Simulation summary

an antiparallel bilayer of ZrSe2 with its upper layer shifted 5/12 of the cell's long diagonal from AbC CbA stacking (at +4% biaxial strain, sites lettered from the bottom, anions in capitals, AbC AcB is at 1/3) was studied in r²SCAN+rVV10 (remark: not checked against measurements), where its energy relative to AbC AcB stacking equals 8.08 meV per unit cell, its interlayer spacing between the facing atomic planes equals 3.222 Å and its electrostatic potential step (vacuum above minus below) equals 21.4 mV.